Simulation summary

GGA-PBE run on CoBrCl, nanosheet finished: ionization energy = 5.98 eV